DFT results

Calculations on ordered TaW₀.₅Mo₀.₅ (#123) with LDA yield a density of states within about 0.2 eV of the Fermi level of 0.679 states/eV per atom and a mean Fermi velocity of 6.678 10⁵ m/s.
Calculations on a (112̄0)-oriented CoPt₂Ni₃ surface (#156) (7.9-Å-thick slab) with HSE06 yield a density of states within about 0.2 eV of the Fermi level of 0.265 states/eV per atom, a spin polarisation near the Fermi level of -23.58 % and a largest spin moment on one atom of 2.358 μB.
Calculations on the (010) surface of Hf5ZrRu6 (Cmmm) (6.8 Å film) with PBEsol (remark: doubtful) yield a density of states within about 0.2 eV of the Fermi level of 0.735 states/eV per atom.
Calculations on YCo₂BGe (#107) with HSE12 yield a density of states within about 0.2 eV of the Fermi level of 0.286 states/eV per atom.